Computed values

Compound & Symmetry & Functional & Remark & Volume [Å³/atom] \\
\hline
Nb5S4 & I4/m & DFT (r2SCAN) & - & 17 \\
LiAu2 & P-3m1 & DFT (PBE) & doubtful & 17 \\